Ni2GeSi [Pmc2_1], (001) biaxial strain, ε∥ = +2.4%, ε⊥ = 0 by PBEsol => average nearest-neighbor distance 2.315 angstrom, minimum distance from Ge to its nearest neighbors 2.339 angstrom, maximum first-shell bond length around germanium 2.450 angstrom
GaAl3Sb4 [R3m], +1.5% biaxial strain in the (0001) plane, other dimensions held by PBE => average nearest-neighbor distance 2.712 angstrom, minimum distance from Ga to its nearest neighbors 2.708 angstrom, maximum first-shell bond length around gallium 2.729 angstrom
Ta2V2CN3 [P3m1], at the lattice parameters of Ta2Nb2CN3 by PBE => average nearest-neighbor distance 2.188 angstrom, average distance from the V site to its 6 nearest neighbors 2.188 angstrom
Ge3Si2C3 [Pm], (100) biaxial strain, ε∥ = +2.4%, ε⊥ = 0 by PBEsol => average nearest-neighbor distance 1.880 angstrom, minimum distance from C to its nearest neighbors 1.559 angstrom, maximum first-shell bond length around carbon 2.075 angstrom